First-principles data

## reduced-density amorphous InGaZnO4 (ρ = 5.24 g cm⁻³), O atom (bonded to 2 Ga and 2 Zn; 3.80 Å from the defect) at an O vacancy (charge 0; the missing O was bonded to 2 In and 2 Zn; nearest metals In at 1.7 Å, Zn at 1.9 Å, In at 2.1 Å, Zn at 2.1 Å and Ga at 3.4 Å)
r2SCAN meta-GGA results
remark: not checked against measurements; a learned potential made the glass; with the core hole its sign may differ
initial-state chemical shift of the O 1s binding energy from its mean in the defect-free film: 0.76 eV
initial-state O 1s core-level binding energy shift relative to the same atom in the defect-free structure: 0.06 eV